Simulation summary

compound  space group  system  method  wave-like tunneling fraction of κ_L at 300 K from the HSE06 Boltzmann transport equation with one element's atomic mass altered [%]  four-phonon scattering fraction for heat-carrying phonons at 300 K (BTE, HSE06, one element's mass changed) [%]  Λ_50% of κ_L accumulation (300 K, BTE, HSE06, one element's mass changed) [nm]  lattice thermal conductivity along the a axis at 300 K from the Boltzmann transport equation using HSE06, with the mass of one element altered [W/mK]  BTE-calculated LTC along the b axis at 300 K using the HSE06 hybrid functional with one element assigned a different mass [W/mK]  κ_lat,c (300 K, BTE, HSE06, mass substitution on one element) [W/mK]
ordered ZnSe0.25S0.75  #160  temperature: 300, mass of: Se, mass: 32.1  Boltzmann equation in the hybrid HSE06, with Se's mass set to 32.1  1.00  20.0  293.4  28.15  28.15  27.29
ZrCuSiAs-type LaZnAsO  P4/nmm  temperature: 300, mass of: La, mass: 227.0  Boltzmann equation in the hybrid HSE06, with La's mass set to 227  1.69  6.3  20.2  7.92  7.92  2.29
HgBeSe2  #122  temperature: 300, mass of: Hg, mass: 65.4  Boltzmann equation in the hybrid HSE06, with Hg's mass set to 65.4  3.86  17.8  103.8  4.20  4.20  3.68